{"compound": "amorphous 2:3:1 indium-gallium-zinc oxide", "system": "O atom (bonded to 1 In and 2 Zn; 3.65 Å from the defect) at interstitial H (charge -1; as a hydroxyl; nearest metals Zn at 2.4 Å, Ga at 2.6 Å, In at 2.7 Å, In at 2.8 Å and Ga at 3.0 Å)", "method": "r2SCAN", "remark": "such values missed their lab check; a learned potential made the glass; it may ionize in a larger cell; metals trap two of the electrons, and in HSE06 such forms are almost never as stable as charge +1", "¹⁷O quadrupolar coupling constant C_Q [MHz]": 3.82, "quadrupolar asymmetry parameter ηQ": 0.31}
{"compound": "amorphous 4:1:1 indium-gallium-zinc oxide", "system": "O atom (neighbours Zn at 2.05 Å (which has 4 O), In at 2.15 Å (5 O), In at 2.16 Å (6 O), In at 2.41 Å (6 O); 2.56 Å from the defect) at an O vacancy (charge +2; the missing O was bonded to 3 In and 2 Zn; nearest metals In at 2.3 Å, Zn at 2.5 Å, In at 2.5 Å, Zn at 2.5 Å and In at 2.6 Å)", "method": "HSE06 on r2SCAN geometries", "remark": "such values missed their lab check; a learned potential made the glass; includes a lasting rearrangement of the glass; the sign means little, as η is near 1", "¹⁷O quadrupolar coupling constant C_Q [MHz]": 2.28, "quadrupolar asymmetry parameter ηQ": 0.90}
{"compound": "am-In2O3", "system": "O atom (bonded to 4 In; 3.02 Å from the defect) at interstitial H (charge -1; as a hydroxyl; nearest metals In at 2.3 Å, In at 2.7 Å, In at 2.7 Å, In at 2.8 Å and In at 3.1 Å)", "method": "r2SCAN", "remark": "such values missed their lab check; a learned potential made the glass; it may ionize in a larger cell; metals trap two of the electrons, and in HSE06 such forms are almost never as stable as charge +1; includes a lasting rearrangement of the glass", "¹⁷O quadrupolar coupling constant C_Q [MHz]": 1.91, "quadrupolar asymmetry parameter ηQ": 0.86}
{"compound": "am-Ga2O3", "system": "O atom (bonded to 3 Ga; 3.97 Å from the defect) at an O vacancy holding one H (charge +1; as H on metal; the missing O was bonded to 3 Ga; nearest metals Ga at 1.7 Å, Ga at 1.9 Å, Ga at 2.3 Å, Ga at 3.0 Å and Ga at 3.7 Å)", "method": "r2SCAN", "remark": "such values missed their lab check; a learned potential made the glass", "¹⁷O quadrupolar coupling constant C_Q [MHz]": 5.50, "quadrupolar asymmetry parameter ηQ": 0.27}